CH₂OH on Rh(211) with 1.7 hfac nm⁻² preadsorbed, 1.78 nm² cell, hfac: hexafluoroacetylacetonate by RPBE//rev-vdW-DF2 (remark: the same calculation in rev-vdW-DF2 missed its lab check on clean surfaces; the layer has a lower arrangement that the search missed; the search may have missed a lower arrangement of the layer; the clean surface's cell may differ in width) → adsorption energy difference from the bare surface (positive if weaker) -0.09 eV
HI adsorbed on I-precovered Mo(321) with 5.4 I atoms per nm², simulation cell of 1.11 nm² in the surface plane by r²SCAN+rVV10//rev-vdW-DF2 (remark: the same calculation in rev-vdW-DF2 missed its lab check on clean surfaces; it binds differently on the clean surface) → adsorption energy difference from the bare surface (positive if weaker) 0.77 eV